First-principles data

Within MACE-MPA-0 (machine-learned potential), ScYAl2O6 [P4/mmm] (remark: without LO-TO splitting) is found to have a highest optical phonon frequency at Γ of 841 cm⁻¹.
Sc2HgNaTe4 [#123] was studied in DFT-r2SCAN (remark: without LO-TO splitting), where its highest optical phonon frequency at Γ equals 215 cm⁻¹.
Within PET-OMat-S (machine-learned potential), CoCrSr2O6 [#123] (remark: without LO-TO splitting) is found to have a highest optical phonon frequency at Γ of 512 cm⁻¹.
Within PBE+D3(BJ), Ga2TeSe [#187] (remark: without LO-TO splitting) is found to have a highest optical phonon frequency at Γ of 297 cm⁻¹.
Within SevenNet-l3i5 (machine-learned potential), Mg2Cd2S3Se [#8] (remark: without LO-TO splitting) is found to have a highest optical phonon frequency at Γ of 307 cm⁻¹.
Within SevenNet-l3i5 (machine-learned potential), Ag3SbO3 [I-43m] (remark: without LO-TO splitting) is found to have a highest optical phonon frequency at Γ of 595 cm⁻¹.
W3Sb7 [#229] was studied in SevenNet-0 (machine-learned potential) (remark: without LO-TO splitting), where its highest optical phonon frequency at Γ equals 170 cm⁻¹.
Within DFT-PBE, Cu2PF [#115] (remark: without LO-TO splitting) is found to have a highest optical phonon frequency at Γ of 396 cm⁻¹.
Within DFT-PBE, norsethite MgBaC2O6 [#166] ((10-10) biaxial strain, ε = +2.25%) (remark: without LO-TO splitting) is found to have a highest optical phonon frequency at Γ of 1415 cm⁻¹.
Within DFT-r2SCAN, Ge5Si [Imm2] (-0.75% biaxial strain in the (001) plane) (remark: without LO-TO splitting) is found to have a highest optical phonon frequency at Γ of 400 cm⁻¹.
Within PBE+D3(BJ), Ga3InTeSe3 [#156] (pressurized to 3 GPa) (remark: without LO-TO splitting) is found to have a highest optical phonon frequency at Γ of 305 cm⁻¹.
Mo3Ag [Pm-3m] was studied in PET-OMat-S (machine-learned potential) (remark: without LO-TO splitting), where its highest optical phonon frequency at Γ equals 220 cm⁻¹.
Within PET-OMat-S (machine-learned potential), Pb2VSr [#139] (remark: without LO-TO splitting) is found to have a highest optical phonon frequency at Γ of 186 cm⁻¹.
AlYN2 [#123] was studied in PET-MAD-S 1.6 (machine-learned potential) (remark: without LO-TO splitting), where its highest optical phonon frequency at Γ equals 617 cm⁻¹.
Within DFT (LDA), L10-ordered GaMn (pressurized to 6 GPa) (remark: without LO-TO splitting) is found to have a highest optical phonon frequency at Γ of 303 cm⁻¹.
Within DFT-PBEsol, AlGaInAs3 [#156] (at the lattice parameters of InGaAlP3) (remark: without LO-TO splitting) is found to have a highest optical phonon frequency at Γ of 406 cm⁻¹.
Within DFT-PBE, AlGa4InN6 [#8] (remark: without LO-TO splitting) is found to have a highest optical phonon frequency at Γ of 667 cm⁻¹.
CdMgPI [#156] was studied in PBE+D3(BJ) (remark: without LO-TO splitting), where its highest optical phonon frequency at Γ equals 399 cm⁻¹.
Within PET-OMAD-S (machine-learned potential), Hf8Mo4CN3 [P-3m1] (remark: without LO-TO splitting) is found to have a highest optical phonon frequency at Γ of 607 cm⁻¹.
Within MACE-MPA-0 (machine-learned potential), ZrAl2PbO6 [#155] (remark: without LO-TO splitting) is found to have a highest optical phonon frequency at Γ of 739 cm⁻¹.
An isolated sheet of CaH2O2 (biaxial in-plane strain ε = +3%) was studied in DFT-PBE (remark: without LO-TO splitting), where its highest optical phonon frequency at Γ equals 3778 cm⁻¹.
AlSc3C [#221] (at the lattice parameters of Ti3AlC) was studied in revPBE (remark: without LO-TO splitting), where its highest optical phonon frequency at Γ equals 597 cm⁻¹.
HfZrO4 [#115] (pressurized to 12 GPa) was studied in PET-OMAD-S (machine-learned potential) (remark: without LO-TO splitting), where its highest optical phonon frequency at Γ equals 694 cm⁻¹.
Ga2AlP3 [I-4m2] (-2.4% biaxial strain in the (001) plane, other dimensions held) was studied in GFN1-xTB (tight binding) (remark: without LO-TO splitting), where its highest optical phonon frequency at Γ equals 418 cm⁻¹.